In substituting for Pd in Ag2PdSn [P-6m2] (1 in 9) was studied in DFT-HSE06 (remark: doubtful), where its D(E) averaged from about 0.4 eV below to about 0.4 eV above E$_{F}$ equals 0.356 states/eV per atom.
Hf4Fe4Ir2Rh2AlIn3 [Fmm2] was studied in N12, where its heat of formation equals -0.58 eV atom⁻¹.
Within PBEsol+U, a (11$\bar{2}$0)-oriented trigonal SrNiTeO$_{6}$ surface [P312] (film thickness 7.5 Å) (remark: doubtful: it includes the strain energy of another functional's geometry) is found to have a surface formation energy of 1.37 J/m².
Within PET-OMat-S (machine-learned potential), a neutral missing Pt atom in trigonal La$_{3}$Pt$_{2}$NiIn$_{3}$ [P31m] (27-atom supercell, referenced to the pure elements) is found to have a defect formation enthalpy ΔH$_{f}$ of 2.18 eV.
Bi substituting for Te in Fr2ZnTe2 [C2/c] (1 in 12) was studied in DFT-HSE06, where its ΔE$_{sub}$ equals 2.23 eV.
Within DFT-r2SCAN, the (010) surface of CuNi3Sn2Sb [Cm] (8.0 Å film) is found to have a D(E) averaged from about 0.2 eV below to about 0.2 eV above E$_{F}$ of 0.614 states/eV per atom.
Within PBEsol+D3(BJ), a neutral missing Te atom (site 4 of 4) in monoclinic Cd$_{4}$ZnSeTe$_{4}$ [Cm] (30-atom supercell, referenced to the pure elements) (remark: doubtful: it includes the strain energy of another functional's geometry) is found to have a defect formation enthalpy ΔH$_{f}$ of 2.84 eV.
A neutral Cu antisite on the Ga site in orthorhombic Cu$_{2}$GaAlO$_{4}$ [Pmma] (32-site supercell) was studied in PBEsol+DMFT, where its largest screened d-shell local moment in the paramagnetic phase equals 0.844 μB and its maximum instantaneous local moment of a d shell equals 0.940 μB.
Within BLYP, a substitutional Sb impurity at the Ca site in orthorhombic Sr$_{2}$CaO$_{3}$ [Fddd] (1 out of 4) (remark: doubtful: it includes the strain energy of another functional's geometry) is found to have a ΔE$_{sub}$ of 7.35 eV.
Within DFT-PBEsol, Ni substituting for Co (site 5 of 5) in FeCo9 [P-6m2] (3.7% Ni) is found to have a D(E) averaged from about 0.4 eV below to about 0.4 eV above E$_{F}$ of 1.085 states/eV per atom, a spin polarization near the Fermi level of -35.32 %, a cell spin magnetic moment of 48.26 μB and a maximum spin magnetic moment on a single atom of 2.204 μB.
a (10$\bar{1}$1)-oriented rhombohedral PdCu$_{2}$Sn$_{4}$ surface [R$\bar{3}$m] (film thickness 7.3 Å) was studied in MACE-MPA-0 (machine-learned potential), where its surface formation energy equals 0.52 J/m².
Ti3NbS8 [P-3m1] was studied in GFN1-xTB (tight binding) (remark: doubtful: it relaxed to a cell whose proportions differ from the given one's by over 8%), where its K$_{0}$ equals 44 GPa.